Calculations on the gas-phase ion-pair formation e⁻ + InEt2Cl → InEtCl⁻ + C2H5⁺ + e⁻ with B2GP-PLYP-D3(BJ)//ωB97X-D3(BJ) (remark: not checked against measurements) yield a thermochemical threshold at 0 K of 8.39 eV.
Calculations on the gas-phase ion-pair formation e⁻ + Ru(acac)(CO)2 → Ru(CO)2⁺ + acac⁻ + e⁻ (acac: acetylacetonato) with r²SCAN-D4//ωB97X-D3(BJ) (remark: not checked against measurements) yield a thermochemical threshold at 0 K of 9.33 eV.
Calculations on the formation of the VO(OH)⁺/OH⁻ ion pair in electron collisions with free VO(OH)₂ molecules with CCSD(T)//ωB97X-D3(BJ) (remark: not checked against measurements; some of this molecule's thresholds have a large triples correction) yield a thermochemical threshold at 0 K of 11.14 eV.
With ωB97M-V//ωB97X-D3(BJ), we obtain for the gas-phase dissociative electron attachment e⁻ + SiMeCl2 → SiCl2⁻ + CH3 (remark: not checked against measurements) a thermochemical threshold at 0 K of 0.83 eV.
With PBE0-D3(BJ)//ωB97X-D3(BJ), we obtain for electron-impact ion-pair formation from gas-phase V(O)H₃ giving rearranged VH₃⁺ and O⁻ (remark: not checked against measurements) a thermochemical threshold at 0 K of 11.33 eV.
Calculations on the ionizing collision of an electron with a free NbO(OH) molecule producing Nb(OH) + O⁺ + 2e with ωB97M-V//ωB97X-D3(BJ) (remark: not checked against measurements) yield a thermochemical threshold at 0 K of 21.16 eV.
With ωB97M-V//ωB97X-D3(BJ), we obtain for the gas-phase ion-pair formation e⁻ + Ru(allyl)2(CO)2 → Ru(allyl)(CO)2⁻ + allyl⁺ + e⁻ (remark: not checked against measurements) a thermochemical threshold at 0 K of 8.86 eV.
With ωB97M-V//ωB97X-D3(BJ), we obtain for the gas-phase ion-pair formation e⁻ + IrMe(CO)3 → IrMe(CO)2⁻ + CO⁺ + e⁻ (remark: not checked against measurements) a thermochemical threshold at 0 K of 14.46 eV.
With CCSD(T)//ωB97X-D3(BJ), we obtain for the gas-phase DI channel e⁻ + WOBr → 2e⁻ + WO⁺ + Br (remark: not checked against measurements; some of this molecule's thresholds have a large triples correction) a thermochemical threshold at 0 K of 11.68 eV.
Calculations on dissociative electron capture by gaseous SnF₂Br to give SnFBr⁻ and atomic fluorine with PBE0-D3(BJ)//ωB97X-D3(BJ) (remark: not checked against measurements) yield a thermochemical threshold at 0 K of 1.34 eV.
Calculations on the gas-phase dissociative ionization e⁻ + Mo(PhEt)2 → Mo(PhEt) + PhEt⁺ + 2 e⁻ (PhEt: ethylbenzene) with B2GP-PLYP-D3(BJ)//ωB97X-D3(BJ) (remark: not checked against measurements) yield a thermochemical threshold at 0 K of 12.65 eV.
With PBE0-D3(BJ)//ωB97X-D3(BJ), we obtain for the gas-phase dissociative ionization e⁻ + PHMe2 → PHMe⁺ + CH3 + 2 e⁻ (remark: not checked against measurements) a thermochemical threshold at 0 K of 11.79 eV.
Calculations on the gas-phase ion-pair formation e⁻ + TeH(iPr) → TeH⁻ + iPr⁺ + e⁻ with B2GP-PLYP-D3(BJ)//ωB97X-D3(BJ) (remark: not checked against measurements) yield a thermochemical threshold at 0 K of 7.42 eV.
With B2GP-PLYP-D3(BJ)//ωB97X-D3(BJ), we obtain for the gas-phase ion-pair formation e⁻ + WF5(OSiMe3) → WF4(OSiMe3)⁺ + F⁻ + e⁻ (remark: not checked against measurements) a thermochemical threshold at 0 K of 8.93 eV.
With PBE0-D3(BJ)//ωB97X-D3(BJ), we obtain for the gas-phase dissociative ionization e⁻ + HSO2 → SO2⁺ + H + 2 e⁻ (remark: not checked against measurements) a thermochemical threshold at 0 K of 13.15 eV.
With r²SCAN-D4//ωB97X-D3(BJ), we obtain for the gas-phase ion-pair formation e⁻ + SbFBr2 → SbBr2⁺ + F⁻ + e⁻ (remark: not checked against measurements) a thermochemical threshold at 0 K of 9.36 eV.
Calculations on the gas-phase dissociative electron attachment e⁻ + W(NtBu)(NMe2)2 → W(NtBu)(NMe2)⁻ + NMe2 with ωB97M-V//ωB97X-D3(BJ) (remark: not checked against measurements; a ground state's spin is unsure) yield a thermochemical threshold at 0 K of 2.89 eV.
Calculations on the gas-phase ion-pair formation e⁻ + MoO2ClBr → MoOClBr⁺ + O⁻ + e⁻ with r²SCAN-D4//ωB97X-D3(BJ) (remark: not checked against measurements) yield a thermochemical threshold at 0 K of 13.74 eV.
Calculations on the gas-phase dissociative electron attachment e⁻ + TiCl3(acac) → TiCl2(acac) + Cl⁻ (acac: acetylacetonato) with r²SCAN-D4//ωB97X-D3(BJ) (remark: not checked against measurements) yield a thermochemical threshold at 0 K of -0.29 eV.
With r²SCAN-D4//ωB97X-D3(BJ), we obtain for the gas-phase dissociative electron attachment e⁻ + Al(NEtMe)3 → Al(NEtMe)2⁻ + NEtMe (remark: not checked against measurements) a thermochemical threshold at 0 K of 2.52 eV.
With B2GP-PLYP-D3(BJ)//ωB97X-D3(BJ), we obtain for the gas-phase dissociative electron attachment e⁻ + ZnEtF → ZnEt⁻ + F (remark: not checked against measurements) a thermochemical threshold at 0 K of 4.72 eV.
With r²SCAN-D4//ωB97X-D3(BJ), we obtain for the gas-phase dissociative ionization e⁻ + SiH3(NHtBu) → SiH2(NHtBu)⁺ + H + 2 e⁻ (remark: not checked against measurements) a thermochemical threshold at 0 K of 9.94 eV.
Calculations on the gas-phase dissociative electron attachment e⁻ + YCl2(NHMe) → YCl2⁻ + NHMe with ωB97M-V//ωB97X-D3(BJ) (remark: not checked against measurements) yield a thermochemical threshold at 0 K of 2.45 eV.
Calculations on the gas-phase dissociative ionization e⁻ + OsOF3 → OsF3 + O⁺ + 2 e⁻ with PBE0-D3(BJ)//ωB97X-D3(BJ) (remark: not checked against measurements) yield a thermochemical threshold at 0 K of 19.07 eV.